First-principles data

We ran PBE on a free-standing 2D crystal of Al2SeS (remark: doubtful) and found that its electron affinity is 4.01 eV.

When a sheet of TiSnS4 is calculated with PBE, the electron affinity is 6.33 eV.